hexagonal CsY2TlS4 (P-6m2), fixed CsY2TlSe4 cell by HSE → calculated direct band gap 3.328 eV